DFT results

| formula | space group | system | theory | remark | result |
|---|---|---|---|---|---|
| amorphous Al₂O₃ surface with an OH density of 7.2 nm⁻² | - | reaction [C3H4F3S]* + MoO2Cl2 → Cl* + [C3H4F3S]MoO2Cl at a full inhibitor layer of CF3C2H4SH (bound by CF3C2H4SH + OH* → C3H4SF3* + H2O; 2.7 per nm²), less one molecule per cell,, 1.11 nm² cell, gas at 10 Pa | transition-state theory on optB88-vdW//r2SCAN+rVV10 | not checked against measurements; an unconfirmed saddle; one patch of a glass that a learned potential made; other bonds change too; the slab has a lower form; with estimated vibrations | common logarithm of the net per-site reaction rate in s⁻¹ at 250 °C, competition from other reactions ignored 4.2; common logarithm of the net per-site reaction rate in s⁻¹ at 400 °C, competition from other reactions ignored 4.1; common logarithm of the net per-site reaction rate in s⁻¹ at 550 °C, competition from other reactions ignored 4.1 |
| the first transition state in the aqueous cleavage of the Ga-P bond of Ga(OH)2(H2O)-PH2 (a cluster model of GaP) by OH⁻ | - | 6 further explicit waters, etchant at 1 mol/L, hydrolysis; at this point: Ga-P breaks | B3LYP-D4/C-PCM | - | r(Ga–P_leaving) 3.514 Å; imaginary frequency magnitude 56 1/cm |
| Cu(C₃H₄N₂)(OH)(aq) + C₃H₃N₂⁻ = Cu(C₃H₃N₂)₂⁻ + H₂O | - | ligand, in any protonation state: pyrazole | DLPNO-CCSD(T)/CBS//B3LYP-D4 plus ωB97M-V/SMD solvation with no outer waters | the same calculation in ωB97M-V/SMD missed its lab check; the method's mean absolute error on like measurements is 9.5 log units | log10 of the stability constant at 25 °C 9.4 |
| amorphous In-Ga-Zn-O (In:Ga:Zn = 2:1:2) | - | In atom (bonded to 5 O; 3.66 Å from the defect) at an O vacancy (charge 0; the missing O was bonded to 1 In, 1 Ga and 1 Zn; nearest metals Ga at 1.6 Å, Zn at 1.6 Å, In at 2.0 Å, In at 3.5 Å and Ga at 3.6 Å) | r2SCAN meta-GGA | not checked against measurements; a learned potential made the glass; with the core hole its sign may differ | In 1s BE shift (initial state only) vs. mean In BE of the defect-free film 0.21 eV; In 1s binding energy shift without final-state effects, relative to the same atom in the absence of the defect 0.01 eV |
| low-density amorphous InGaZnO₄ (5.24 g/cm³) | - | Zn atom (bonded to 5 O; to 4 O without the defect; 3.94 Å from the defect) at interstitial H (charge -1; as a hydroxyl; nearest metals In at 2.6 Å, In at 2.6 Å, Ga at 2.7 Å, Ga at 2.8 Å and In at 2.8 Å) | r2SCAN meta-GGA | not checked against measurements; a learned potential made the glass; metals trap two of the electrons, and in HSE06 such forms are almost never as stable as charge +1; without the cell's charged background, about 0.2 eV higher per unit of positive charge; with the core hole its sign may differ | Zn 1s BE shift (initial state only) vs. mean Zn BE of the defect-free film 0.14 eV; Zn 1s binding energy shift without final-state effects, relative to the same atom in the absence of the defect -0.06 eV |
| bare Si(100) slab with p(2×2) dimer buckling | - | Cl atom (bonded to Si) of intact adsorbed SiMe2Cl2, coverage 0.85 per nm² | HSE06 ΔSCF on r2SCAN+rVV10 geometries | not checked against measurements; at best metastable, as a reacted form is lower | core-level Cl 2p3/2 binding-energy shift (relative to Cl bonded to Si in gaseous SiMe2Cl2) -0.11 eV |
| clean (0001) surface of ruthenium | - | reaction [C2H5S]* + Hf(NMe2)4 → NMe2* + [C2H5S]Hf(NMe2)3 (Hf(NMe2)4 = tetrakis(dimethylamido)hafnium) at a full inhibitor layer of ethanethiol (bound by EtSH → C2H5S* + ½ H2; 6.3 per nm²), 1.57 nm² cell | rev-vdW-DF2//r2SCAN+rVV10 | not checked against measurements; an inhibitor lifts off the surface, over an unknown barrier; from a constrained structure, not a true saddle | apparent barrier (transition state vs. separated reactants) 4.38 eV; activation energy Ea referenced to the adsorbed state 4.87 eV |
| gas-phase reaction AlMe2Cl → AlMe2 + Cl | - | - | a collision-limit estimate on PBE0-D3(BJ) | not checked against measurements | log10 of an upper bound on the high-pressure rate constant in s⁻¹ at 200 °C -38.7; log10 of an upper bound on the high-pressure rate constant in s⁻¹ at 300 °C -29.0; log10 of an upper bound on the high-pressure rate constant in s⁻¹ at 400 °C -22.3 |
| monoclinic hafnium(IV) oxide | P2₁/c, monoclinic | Au interstitial defect (Auᵢ), in the lowest form on its migration path | HSE06 hybrid DFT | a rival form or path lies close; not checked against measurements | V_rel (q = +3, EF = VBM) 14.5 Å^3; ΔV_rel (q = +3, EF = EC) 14.7 Å^3 |
| a Ga dangling bond (backed by two As and one O) near the interface of Al2O3 on Ga-terminated GaAs(001) | - | 0.8 Å into the GaAs from interface 1, the upper cation-terminated (001) face of GaAs against Al2O3, total charge 0, reaction: Ga• + H2O → Ga-OH + H | RPBE | one path at one site in one model; the released atom ends up bonded, not free; an end point may not be fully relaxed; the path dips below its start; the products have a lower arrangement; not checked against measurements | total-energy change from initial to final state 0.14 eV |
| tetragonal tungsten silicide | I4/mmm, tetragonal | neutral vacant Si site (VSi) | r2SCAN meta-GGA | not checked against measurements; may not be converged with the cell's size | formation energy relative to bulk Si 2.03 eV |
| (10-10) surface of β-Si₃N₄ with NH₂ and NH coverages of 4.5 and 4.5 nm⁻² | - | surface N atom (bonded to 2 H and Si, and to Hf of the adsorbate; donating an H bond to N; level with the adsorbate-free surface's top heavy atom) beside the adsorbed product of the step N-H* + HfCl4 → N-HfCl3* + HCl, coverage 0.76 per nm² | HSE06 ΔSCF on r2SCAN+rVV10 geometries | its lab check passed, but had no case like this; the product may have lower forms | N 1s core-level binding energy (CLBE, from the surface's pre-adsorption vacuum level, aligned to one measured peak) 403.14 eV; N 1s CLS relative to the substrate component 1.73 eV |